Calculations on Cu at the Σ5 (210)[001] symmetric tilt grain boundary in bcc Mo (one solute atom per 0.89 nm²) with DFT (PBEsol) (remark: the same calculation in r2SCAN missed its lab check) yield a ΔE_seg for the most stable segregation site, bulk Mo substitutional reference (negative = attractive) of -0.99 eV.